When H substituting for O (site 3 of 3) in TiO2 (C2221) (1 in 24) is calculated with r2SCAN (remark: doubtful: it includes the strain energy of another functional's geometry), the substitution energy is 5.69 eV.